{"compound": "low quartz (SiO2)", "system": "vanadium dopant on a Si site, charge 0, spin 1/2, about C2 symmetry, nucleus: O with 2 Si at 1.61 Å, 3.99 Å from the atom with the most spin, mean of 2 alike", "method": "HSE", "¹⁷O isotropic hyperfine coupling constant [MHz]": -0.31, "electron–nuclear dipolar coupling constant T for ¹⁷O (A∥ = A_iso + 2T) [MHz]": -0.17, "electric quadrupole interaction constant eQV_zz/h of O-17 [MHz]": -5.26, "quadrupolar asymmetry parameter ηQ": 0.25, "net spin within the atom's Voronoi cell [electrons]": 0.000}